The ligand transfer F* + AlCl(CH3)2 → CH3* + AlFCl(CH3), which hands CH3 to a top In atom (originally bonded to 3 O and 3 F; already with 2 CH3 in place of as many F; already 2.7 Å from its original site) on fluorinated bixbyite In2O3(111), F areal density 3.4 × 10¹⁴ cm⁻² (1.78 nm² cell) was studied in r2SCAN+rVV10 (remark: this method missed its lab check on barriers; the barrier may be largely the molecule's release from another site; the reagent may bind far more strongly at the surface's O), where its reaction barrier with respect to the adsorbed reactant equals 1.59 eV.
an additional tantalum atom in the amorphous Zr41Si11N48 matrix (relaxed from the largest voids, mean over sites) was studied in r2SCAN meta-GGA (remark: this method missed its lab check; a learned potential made the glass; other atoms move most in some hops; some hops don't start from their lowest state; the glass settled further at some sites; single hops understate the barrier to diffusion), where its minimum single-hop barrier equals 1.33 eV and its insertion energy at the transition state of the easiest hop, with respect to bulk Ta equals 1.88 eV.
An O atom (bonded to 3 In; 3.15 Å from the defect) at an O vacancy (charge +2; the missing O was bonded to 3 In; nearest metals In at 2.2 Å, In at 2.3 Å, In at 2.5 Å, In at 3.4 Å and In at 3.4 Å) in amorphous indium-gallium oxide (2:1 In:Ga) was studied in LAK on r2SCAN geometries (remark: such values missed their lab check; a learned potential made the glass), where its ¹⁷O quadrupole coupling constant (C_Q) equals -2.91 MHz.
Within r2SCAN meta-GGA, interfacial diffusion of Fe at the Cu(111)/β-Si3N4(0001) coincidence interface (matched at 9:1 surface cells, rotated by 0°, Si3N4 strained by -0.3% and -0.3%) (remark: this method missed its lab check; an idealized interface; may depend on the cell's width) is found to have an Em of the Fe interstitial/interstitialcy along [-101] of 1.89 eV and an Em of the Fe interstitial/interstitialcy along [1-21] of 1.89 eV.
Within LAK on r2SCAN geometries, an O atom (bonded to 2 In and 1 Zn at 1.94 to 2.22 Å) in amorphous multicomponent oxide with In, Ga and Zn cations in a mole ratio of 5:1:6 (defect-free, quenched sample 7) (remark: such values missed their lab check; a learned potential made the glass; the sign means little, as η is near 1) is found to have a ¹⁷O quadrupole coupling constant (C_Q) of 2.40 MHz.
Within r2SCAN+rVV10, the reaction Ag* + Cl* + C2H6(g) → Ag(C2H5)* + HCl(g) at a top Ag atom (originally bonded to 4 Cl) on AgCl(100) slab (1.81 nm² cell) (remark: not checked against measurements; a state may be metastable; the whole slab distorted, so it may not be the real surface) is found to have a reaction energy of the ligand uptake step of 1.97 eV.
Within rev-vdW-DF2//r2SCAN+rVV10, initially clean Si(100)-p(2×2) with buckled dimers after adsorption of 13.5 F atoms per nm² (1.18 nm² cell) (remark: a rebuilt layer, which a real surface needn't reach; r2SCAN+rVV10 missed its lab check on level shifts) is found to have a change in vacuum level on surface modification, aligned to the potential in the slab interior of 1.13 eV.
gaseous Hf(vinyl)(NMe2)3⁻ (doublet, anion of: tris(dimethylamido)(vinyl)hafnium) was studied in ωB97X-D3(BJ) (remark: the ion is at best metastable), where its Hf(center)–C(ligand) distance equals 2.102 angstrom, its shortest central atom–ligand distance d(Hf–N) equals 2.100 angstrom, its maximum Hf–N distance (central atom to ligand) equals 2.109 angstrom, its narrowest C–Hf–N angle equals 108 °, its max. bond angle C-Hf-N equals 118 ° and its minimum bond angle θ(N–Hf–N) equals 106 °.